First-principles data

Crystal & Space group & Functional & Result \\
\hline
tetragonal ZrTiAs & I4/mmm & DFT-r2SCAN & mass density 6.69 g cm⁻³; energy above the convex hull of competing phases -85 meV atom⁻¹; cohesion energy 5.51 eV per atom; Fermi-level density of states 0.46 per eV per atom \\
monoclinic Mg$_{2}$SbN$_{3}$ & C2/m & DFT-r2SCAN & mass density 5.49 g cm⁻³; energy above the convex hull of competing phases -17 meV atom⁻¹; cohesion energy 3.92 eV per atom \\
trigonal ZrSn$_{2}$S$_{6}$ & P-31m & DFT-r2SCAN & mass density 3.88 g cm⁻³; cohesion energy 4.18 eV per atom \\
monoclinic Li$_{2}$CoAlO$_{4}$ & C2/m & r2SCAN+U & mass density 4.26 g cm⁻³; energy above the convex hull of competing phases -1 meV atom⁻¹ \\
LiCaBi & Pnma & r2SCAN+rVV10 & mass density 5.53 g cm⁻³; energy above the convex hull of competing phases -85 meV atom⁻¹; cohesion energy 3.10 eV per atom \\
rhombohedral Cs$_{2}$NaAs$_{7}$ & R3m & r2SCAN+rVV10 & mass density 4.12 g cm⁻³; energy above the convex hull of competing phases 60 meV atom⁻¹; cohesion energy 2.81 eV per atom \\
rhombohedral CdSb$_{8}$As & R-3m & r2SCAN+rVV10 & mass density 7.01 g cm⁻³; energy above the convex hull of competing phases 86 meV atom⁻¹; cohesion energy 2.62 eV per atom; Fermi-level density of states 0.51 per eV per atom \\
orthorhombic chlorotrifluoromethane (CClF$_{3}$) & Cmc2$_{1}$ & rev-vdW-DF2 & mass density 2.04 g cm⁻³; energy above the convex hull of competing phases 20 meV atom⁻¹ \\
RbAgSb2Te4 & R-3m & r2SCAN+rVV10 & mass density 6.10 g cm⁻³; energy above the convex hull of competing phases 25 meV atom⁻¹; cohesion energy 2.79 eV per atom \\
monoclinic K$_{2}$LiCaAu & P2$_{1}$/m & DFT-r2SCAN & mass density 2.56 g cm⁻³; energy above the convex hull of competing phases 30 meV atom⁻¹; cohesion energy 2.10 eV per atom; Fermi-level density of states 0.58 per eV per atom \\
trigonal Bi$_{2}$Mg$_{2}$Te$_{5}$ & P-3m1 & r2SCAN+rVV10 & mass density 6.55 g cm⁻³; energy above the convex hull of competing phases 18 meV atom⁻¹; cohesion energy 2.95 eV per atom \\
cubic K$_{2}$TaSbO$_{6}$ & Fm-3m & DFT-r2SCAN & mass density 6.31 g cm⁻³; energy above the convex hull of competing phases 13 meV atom⁻¹; cohesion energy 5.27 eV per atom \\